DFT results

CsMgAuS2 (Cmme, no. 67) by PBEsol => formation energy -1.06 eV per atom